* non-crystalline InGaZnO₄ formed by cooling at 270 kelvin per picosecond, Ga atom (bonded to 4 O at 1.81 to 1.88 Å), non-defective cell, melt-quench realization 6: r2SCAN (remark: such values missed their lab check; a learned potential made the glass) ⁷¹Ga quadrupolar coupling constant C_Q 14.4 MHz, EFG asymmetry parameter η 0.68
* Si(100)-(2×1):H with one H per dimer atom, dicarbonyl(cyclopentadienyl)(ethyl)ruthenium adsorbed, 1.18 nm² supercell: transition-state theory on optB88-vdW//r²SCAN+rVV10 (remark: not checked against measurements) log10 of the molecular desorption rate constant in s⁻¹ at 150 °C 10.6, log10 of the molecular desorption rate constant in s⁻¹ at 250 °C 12.0, log10 of the molecular desorption rate constant in s⁻¹ at 350 °C 12.8
* reaction CHCHCH* + O* → CHCHC* + OH* on the Rh(211) surface: optB88-vdW//rev-vdW-DF2 (remark: the same calculation in rev-vdW-DF2 missed its lab check) activation barrier from reactants adsorbed at infinite separation 1.13 eV
* gallium phosphide, Ge dopant on a P site, q = -1: r2SCAN Ge self-force constant (same in all directions) 13.8 eV/Å²
* surface-fluorinated rutile-type SnO₂(110) with initial F densities of 4.7 nm⁻² (terminal) and 4.7 nm⁻² (bridging), after HF adsorption to 1.6 nm⁻², 1.29 nm² surface cell: r²SCAN+rVV10 (remark: from a provisional projection; sensitive to the slab's thickness) average H–F ICOHP of added H bonded to 1 F -9.24 eV, mean hydrogen–fluorine bond order (ICOBI) for added hydrogen bound to 1 F 0.66
* the Σ25 (710)[001] symmetric tilt grain boundary in fcc Al: r2SCAN shortest Al-Al contact 2.49 Å
* gas-phase reaction e + TaF₂Cl₃ → TaFCl₃ + F⁺ + 2e: r²SCAN-D4//ωB97X-D3(BJ) (remark: not checked against measurements) thermochemical threshold at 0 K 23.25 eV
* bare Ru(0001), ordered monolayer of the thiol C6H6S (R-SH → RS* + ½ H2, R = phenyl), 4.54 molecules per nm², 2 per cell: rev-vdW-DF2 (remark: this kind of calculation missed its lab check; such tilts were far too large) tail tilt ⟨θ⟩ from the surface normal 4 deg
* the aqueous equilibrium [NbO(C2O4)(OH)(H2O)2] ⇌ [NbO(C2O4)(OH)2(H2O)]⁻ + H⁺, ligand, in any protonation state: oxalate: r²SCAN-D4/SMD//B3LYP-D4 with 12 explicit outer waters (remark: the same calculation in ωB97M-V/SMD missed its lab check; the method's mean absolute error on like measurements is 2.6 log units) pKa value at 25 °C -0.8
* 6L-MoSe₂ in the AbA-BcB-AbA-BcB-AbA-BcB configuration, site order: bottom to top, uppercase = anion: HSE06 on r²SCAN+rVV10 geometries (remark: not checked against measurements) layer-resolved VBM weight (layer 6, numbered bottom to top) 3 %, energy of the conduction band bottom at 0.56 of the Γ-to-K line with the top-side vacuum level set to zero -3.949 eV, contribution of layer 1 from the bottom to the conduction band minimum 6 %, contribution of layer 2 from the bottom to the conduction band minimum 15 %, contribution of layer 3 from the bottom to the conduction band minimum 30 %, contribution of layer 4 from the bottom to the conduction band minimum 25 %
* CpTiCl3* + Al(CH₃)₂* → CpTiCl2* + Al(CH₃)₂Cl* on the Al-terminated γ-TiAl(110) surface: RPBE//rev-vdW-DF2 (remark: this method puts whole depositions too far uphill; may include the slab's own magnetism) ΔE_rxn (species adsorbed separately) -0.70 eV
* H-adsorbed Ge(100) (θ = 4.7 H/nm², clean starting surface: p(2×2), buckled dimers), 1.28 nm² surface cell: RPBE//r²SCAN+rVV10 (remark: r2SCAN+rVV10 missed its lab check on level shifts) ΔV_vac relative to the unmodified surface, referenced to the bulk-like potential in the slab interior -0.04 eV
* gas-phase reaction InMe2(NEtMe) → InMe2 + NEtMe: a collision-limit estimate on PBE0-D3(BJ) (remark: not checked against measurements) upper limit of log10 k∞ (k∞ in s⁻¹) at 200 °C -7.5, upper limit of log10 k∞ (k∞ in s⁻¹) at 300 °C -2.8, upper limit of log10 k∞ (k∞ in s⁻¹) at 400 °C 0.6
* AlCl₂⁺ + NSi₂H₆ + 2e⁻ channel in electron ionization of gas-phase AlCl₂(NSi₂H₆): B2GP-PLYP-D3(BJ)//ωB97X-D3(BJ) (remark: not checked against measurements) thermochemical threshold at 0 K 12.68 eV
* gas-phase reaction Si(tBu)4 → Si(tBu)3 + tBu: ωB97M-V//PBE0-D3(BJ) ΔH_diss(298 K) of the bond 302.2 kJ/mol, reaction Gibbs free energy at 298 K and 1 bar 226 kJ/mol, reaction Gibbs free energy at 500 K and 1 bar 176 kJ/mol, reaction Gibbs free energy at 700 K and 1 bar 128 kJ/mol
* amorphous In-Ga-Zn-O (In:Ga:Zn = 1:1:2), Zn atom (neighbours O at 1.88, 1.93 and 2.26 Å; H at 1.67 and 1.69 Å; nearest metal Ga at 2.78 Å; 1.67 Å from the defect) at an O vacancy holding two H (charge +1; as two H on metals; the missing O was bonded to 1 In and 3 Zn; nearest metals Zn at 1.8 Å, Zn at 2.1 Å, In at 2.1 Å, Zn at 2.6 Å and Zn at 3.5 Å): r2SCAN (remark: a learned potential made the glass; this form is never the stable one in HSE06) site-projected s spin magnetisation (PAW sphere) -0.013 electrons, p-electron spin moment of the atom within its PAW sphere -0.009 electrons, d component of the site-projected spin magnetisation (PAW sphere) 0.102 electrons